With HISS+SOC, we obtain for a (001)-oriented film of AgIrMoW (~10 Å thick, indexed on the ordered crystal's axes, outermost Mo replaced by Ru) a density of states within about 0.2 eV of the Fermi level of 0.568 states/eV per atom. With PBEsol+D3, we obtain for a Sb atom occupying a Te lattice site (site 2 of 2) in ordered Cd₀.₅Hg₀.₅Se₀.₂₅Te₀.₇₅ in Amm2 (substituted fraction x = 1/12) a calculated gap between filled and empty levels of 0.000 eV.